Simulation summary

SnAl<sub>8</sub> in I4/mmm, No. 139 was studied in r2SCAN, where its density equals 3.60 g/cm³, its energy above competing phases equals 109 meV/atom, its cohesive energy equals 3.45 eV/atom and its states at Fermi level equals 0.40 per eV per atom.